DFT results

Within r2SCAN+rVV10, a top Ga atom (originally bonded to 3 F and 2 O) carrying 2 OCH3 (the surface has 2 F fewer) on fluorinated β-Ga2O3(010), with 11.6 F per nm² (1.37 nm² cell) (remark: the surface is metastable, as it has a lower form) is found to have a Ga Bader charge of 2.03 e, a total net charge on the ligands (Bader) of -1.20 e, an outward displacement Δz of the gallium atom of 0.03 Å, a bond length from the Ga atom to its nearest bonded surface atom of 1.86 Å and a remaining back-bond count of the Ga atom to the surface of 3.

Within r2SCAN+rVV10, a top Ga atom (originally bonded to 6 F) carrying 2 CH3 (the surface has 2 F fewer) on sixfold-coordinated site on GaF3(01-12) (2.01 nm² slab cell) (remark: a state may be metastable) is found to have a Ga Bader charge of 1.74 e, a total net charge on the ligands (Bader) of -0.54 e, an outward displacement Δz of the gallium atom of 1.12 Å, a bond length from the Ga atom to its nearest bonded surface atom of 1.88 Å and a remaining back-bond count of the Ga atom to the surface of 3.